First-principles data

At the rev-vdW-DF2 level, Ti(C6H6)2* dissociating to Ti(C6H6)* + C6H6* on Si/Ti-terminated C54 TiSi2(131) in the a < b < c axis convention (remark: this method puts whole depositions too far uphill) shows an energy of reaction with all species adsorbed separately of -2.03 eV.
According to transition-state theory on rev-vdW-DF2//r²SCAN+rVV10, the reaction O-SnI3* + H2O → O-SnI2(OH)* + HI (co-reactant's ligand exchange; following O-H* + SnI4 → O-SnI3* + HI; the grafted Sn is bonded to one O of the surface) on α-cristobalite SiO2(101) surface with 4.9 single silanol groups/nm² (computational cell spanning 1.63 nm^2) (remark: r2SCAN+rVV10 missed its lab check on barriers; the products lie above the transition state; the saddle may be that of another motion) has a common logarithm of the reaction rate in s⁻¹ per open site under 1 Torr of reactant gas at 100 °C of -4.2, a common logarithm of the reaction rate in s⁻¹ per open site under 1 Torr of reactant gas at 200 °C of -3.3, a common logarithm of the reaction rate in s⁻¹ per open site under 1 Torr of reactant gas at 300 °C of -2.6, a common logarithm of the reaction rate in s⁻¹ per open site under 1 Torr of reactant gas at 400 °C of -2.2, a log10(k/s⁻¹) from the adsorbed state at 100 °C of -1.2 and a log10(k/s⁻¹) from the adsorbed state at 200 °C of 1.5.
According to DD-r²SCAN, antisite nitrogen on the boron sublattice (N_B) in cubic boron nitride (N↑ − N↓ equivalent to 1 μB at q = +1 and 0 μB at q = 0) has a ΔQ (+1/0) of 0.98 amu^½ Å and a largest single-atom relaxation between charge states +1 and 0 of 0.23 angstrom.
According to HSE06 on r²SCAN geometries, an O atom (bonded to 3 Ga at 1.85 to 1.89 Å) (the higher in coupling of 2 such) in Ga-Zn-O in the amorphous phase (Ga:Zn at. ratio 5:1) (non-defective cell, melt-quench realization 7) (remark: such values missed their lab check; a learned potential made the glass) has a ¹⁷O QCC (C_Q) of 5.88 MHz.
According to r2SCAN, an In atom (bonded to 5 O at 2.05 to 2.29 Å) in amorphous multicomponent oxide with In, Ga and Zn cations in a mole ratio of 5:1:3 (non-defective cell, melt-quench realization 6) (remark: such values missed their lab check, which had only other elements; a learned potential made the glass) has a QCC C_Q for In-115 of 356 MHz and an EFG tensor asymmetry of 0.78.
At the HSE06 level, the calcium-vacancy pair (Ca_Zr–V_O) in monoclinic zirconium(IV) oxide (P2_1/c, #14) (charge +1, spin 1/2, on the O site with 3 Zr at a mean 2.09 Å, about C1 symmetry, nucleus: O with 3 Zr at 2.05 to 2.22 Å, 2.53 Å from the atom with the most spin) (remark: this charge is never the stable one) shows a p-projected spin magnetization within the atom's PAW sphere of 0.085 electrons.
At the RPBE//r²SCAN+rVV10 level, the reaction Ga* + F* + SiBr4(g) → GaBr* + SiFBr3(g) at a top Ga atom (originally bonded to 6 F) on sixfold-coordinated site on GaF3(01-12) (in-plane supercell area: 2.01 nm2) (remark: not checked against measurements) shows a ligand uptake energy (negative = exothermic) of -0.67 eV.
According to HSE06, the gallium-gallium pair (Ga_Si–Ga_Si) in zinc-blende SiGe (F-43m, #216) (an ordered alloy, charge -1, spin 1/2, about C2v symmetry, nucleus: Si with 4 Ge at 2.40 Å, 6.05 Å from the atom with the most spin, mean of 2 alike) (remark: the cell is far too small for this state; the isotropic part lacks core polarization) has a smallest-magnitude principal value of the ²⁹Si hyperfine tensor of -0.36 MHz, an intermediate-magnitude principal value of the ²⁹Si hyperfine tensor of -0.78 MHz and a largest-magnitude principal value of the ²⁹Si hyperfine tensor of -11.4 MHz.
At the r2SCAN level, an iridium interstitial (Ir_i) in 4H-carborundum (P6_3mc, #186) (4H polytype, charge -1, atom: Si with 3 C at 1.84 to 2.03 Å and 1 Ir at 2.15 Å, 2.2 Å from the defect) shows a net Bader charge on Si in the ground state of 2.53 e and a change in Si Bader charge relative to the perfect crystal of -0.21 e.
According to transition-state theory with Eckart tunneling on PBE0-D3(BJ)//ωB97X-D3(BJ), the protolysis reaction Al(CH3)2Cl(g) + CH3C(O)OH(g) → Al(CH3C(O)O)(CH3)Cl(g) + CH4(g) (remark: the same calculation in ωB97M-V missed its lab check on rates; in ωB97M-V at 300 °C it's limited by collisions, so only an upper bound; overstated, as the saddle lies below the reactants) has a log10 of the high-pressure-limit rate constant (cm³ molecule⁻¹ s⁻¹) at 100 °C of -9.4, a log10 of the high-pressure-limit rate constant (cm³ molecule⁻¹ s⁻¹) at 200 °C of -9.4, a log10 of the high-pressure-limit rate constant (cm³ molecule⁻¹ s⁻¹) at 300 °C of -9.4 and a log10 of the high-pressure-limit rate constant (cm³ molecule⁻¹ s⁻¹) at 400 °C of -9.4.
According to r²SCAN+rVV10, a loss peak (mostly the O-H stretch of OH bonded to Hf) in the infrared difference spectrum (after less before, reacting groups only, field normal to the surface, 20 cm-1 line width) of the step O-H* + MoF6 → O-MoF5* + HF on hydroxylated monoclinic HfO2(-111), with 2.3 terminal OH and 2.3 bridging OH per nm² (1.3 nm² cell) (remark: not checked against measurements; other bonds also changed, which the equation doesn't show; the product may have lower forms) has a magnitude of the negative IR difference peak per cell, as the intensity of one line of equal height of 13 km/mol.
According to r2SCAN, the tin-vacancy pair (Sn_In–V_O) in c-diindium trioxide (at the In site with 6 O neighbors (average distance 2.19 Å), spin moment 1 μB in the +2 charge state and 0 μB in the +1 charge state) (remark: one charge is never the lowest (negative U); the pair isn't bound at some charges; the host also self-traps holes; such energies were too low in their lab check) has a photon energy of vertical emission on hole capture at charge +1, if radiative of 0.59 eV.